Task: estimate the DFT (r2SCAN) result for a neutral Y(i) center in Sc3Y5 (P4mm, No. 99) (32-atom cell).
Answer: density of states within about 0.4 eV of the Fermi level 1.557 states/eV per atom

Task: estimate the hybrid DFT (HSE06) result for an Al(Cd) center in InCdAgSe3 (Cm, No. 8) (1 in 6) (remark: doubtful).
Answer: substitution energy 0.26 eV

Task: estimate the v2-sregTM result for ZnMgSr2(11-20) (R3m, No. 160) (9.5 Å film).
Answer: work function 2.97 eV

Task: estimate the DFT (r2SCAN) result for Ga2Ru2YC (P4/mmm, No. 123).
Answer: lattice constant a 4.078 Å and lattice constant c 5.495 Å

Q: What does DFT (r2SCAN) give for the (101) surface of LaNi4Ge2 (I4/mcm) (7.8 Å film)?
A: The mean distance to the nearest neighbour is 2.406 Å, the distance between the film's outermost nuclei is 6.985 Å and the shortest distance between two atoms is 2.306 Å.

Task: estimate the DFT (LDA) result for Mg2Al2Se3Te2 (P-3m1).
Answer: electron effective mass 0.32 electron masses

Q: What does MACE-MPA-0 (machine-learned potential) give for a neutral V(O) center (site 5 of 8) in Ti2NbHfO8 (Pmm2, No. 25) (24-atom cell, from the pure elements)?
A: The formation energy is 5.21 eV.

Task: estimate the DFT (LDA) result for Ge2STe(010) (P2_1/m, No. 11) (10.0 Å film).
Answer: theoretical smallest direct gap 0.845 eV

Task: estimate the HISS result for Co3Zr2Hf (P-3m1, No. 164).
Answer: theoretical band gap 0.00 eV

Task: estimate the HSEsol result for InLaOSe2(100) (P4/nmm, No. 129) (8.2 Å film).
Answer: ionization energy 5.24 eV

Q: What does AK13 give for a Zn(Sn) center in SnCa2O4 (Pbam, No. 55) (1 in 4)?
A: The theoretical widest gap near the Fermi level is 3.627 eV and the theoretical gap between filled and empty levels is 0.073 eV.
In experiments on undoped SnCa2O4 (Pbam), the band gap is 5.05 eV.

Task: estimate the optB88-vdW result for a neutral Zr vacancy (next to 1 Hf, 12 Zn and 3 Zr) in HfZr3Zn8 (P3m1) (36-atom cell, from the pure elements) (remark: doubtful: it includes the strain energy of another functional's geometry).
Answer: formation energy 1.43 eV

Task: estimate the DFT (r2SCAN) result for a (11-20) slab of AgNiPt2 (about 8 Å thick, with Zn for the outermost Ag).
Answer: density of states within about 0.2 eV of the Fermi level 0.704 states/eV per atom, spin polarisation near the Fermi level -48.50 % and largest spin moment on one atom 1.066 μB

Task: estimate the r2SCAN-L result for a Zn(Ga) center in InGeGaTe3 (P3m1, No. 156) (1 in 4).
Answer: density of states within about 0.4 eV of the Fermi level 0.360 states/eV per atom

Task: estimate the mBEEF result for a Se(S) center (site 3 of 4) in Sn3TiS8 (P-3m1, No. 164) (1 in 24) (remark: doubtful: it includes the strain energy of another functional's geometry).
Answer: substitution energy 0.23 eV

Task: estimate the DFT (r2SCAN) result for a Hf(Zr) center (site 5 of 7) in TaZr7C4N4 (Pm, No. 6) (14.3% Hf).
Answer: density of states within about 0.4 eV of the Fermi level 0.288 states/eV per atom

Task: estimate the DFT (r2SCAN) result for Pb2SeTe (Pmn2_1, No. 31).
Answer: volume 32.6 Å³ per atom

Task: estimate the HSEsol+SOC result for LaBrI2(001) (P2_1/m, No. 11) (22.5 Å film).
Answer: theoretical band gap 3.27 eV

Q: What does DFT (r2SCAN) give for In3PAs2(10-10) (P-3m1, No. 164) (6.8 Å film) (remark: doubtful)?
A: The density of states within about 0.2 eV of the Fermi level is 0.301 states/eV per atom.

Q: What does r2SCAN+SOC give for Zn2SrGe2(100) (P4/nmm, No. 129) (8.7 Å film)?
A: The surface energy is 0.80 J/m².

Q: What does mBEEF give for Cu3AsSe4 (Pmm2)?
A: The density of states within about 0.4 eV of the Fermi level is 0.518 states/eV per atom.

Q: What does r2SCAN+SOC give for the (100) surface of Sr2Ti2As2OF2 (I4/mmm) (8.0 Å film)?
A: The theoretical band gap is 0.22 eV.

Task: estimate the hybrid DFT (HSE06) result for Al2CuPt2Ti(110) (P2/m, No. 10) (7.5 Å film).
Answer: work function 4.16 eV

Task: estimate the SG4 result for the (110) surface of Ag8Ga (I4/mmm) (12.1 Å film).
Answer: work function 4.10 eV